First-principles data

Compound & Case & Method & Remark & Added-N formation energy with N₂ at 0 K as reference, no corrections [eV] \\
\hline
wurtzite-phase Al₀.₆₇Sc₀.₃₃N (0001) layer between two grounded Ti-terminated TiN (111) contacts & 8 cation planes thick, ordered alloy with zigzag chains of the rarer cation, rock-salt TiN strained to fit the film, abrupt single-domain model, polarized from bottom to top, with one added N atom in the layer of cation plane 6 from the bottom, one per 55 Å², neutral cell & RPBE on r2SCAN+rVV10 geometries & not checked against measurements; the electrode is strained by up to 5.6% & 3.27 \\